Calculated properties

r²SCAN gives HfCr<sub>3</sub>MgN<sub>5</sub> in Cm, No. 8 a D<sub>calc</sub> of 7.31 g cm⁻³, an energy above the convex hull of competing phases of 19 meV per atom and a cohesive energy of the solid of 5.42 eV per atom.
r2SCAN+rVV10 gives Na<sub>2</sub>Se<sub>3</sub> in Cmc2<sub>1</sub>, No. 36 a D<sub>calc</sub> of 3.90 g cm⁻³ and a cohesive energy of the solid of 2.85 eV per atom.
r²SCAN gives AlLiSi<sub>2</sub>O<sub>6</sub> in I-4, No. 82 a D<sub>calc</sub> of 2.54 g cm⁻³, an energy above the convex hull of competing phases of 49 meV per atom and a cohesive energy of the solid of 6.14 eV per atom. Experimentally, AlLiSi2O6 (spodumene, C2/c) has a density of 3.18 g/cm³ (single crystal).
PBEsol gives Hf3BN in P21/m a D<sub>calc</sub> of 13.14 g cm⁻³ and an electronic DOS g(E<sub>F</sub>) of 0.54 per eV per atom.
r2SCAN+rVV10 predicts that PtThO4 in P21212 has a D<sub>calc</sub> of 10.03 g cm⁻³ and a cohesive energy of the solid of 6.15 eV per atom.
r2SCAN+rVV10 predicts that Th<sub>2</sub>TeSe<sub>5</sub> in Pm, No. 6 has a D<sub>calc</sub> of 6.85 g cm⁻³, an energy above the convex hull of competing phases of 54 meV per atom and a cohesive energy of the solid of 5.11 eV per atom.
r2SCAN+rVV10 predicts that Ag2CdSe2 in Cmc21 has a D<sub>calc</sub> of 6.03 g cm⁻³ and a cohesive energy of the solid of 2.87 eV per atom.
PBE gives LiRuSn4 in I4/mcm a D<sub>calc</sub> of 7.61 g cm⁻³, an energy above the convex hull of competing phases of -30 meV per atom, a cohesive energy of the solid of 3.75 eV per atom and an electronic DOS g(E<sub>F</sub>) of 0.42 per eV per atom.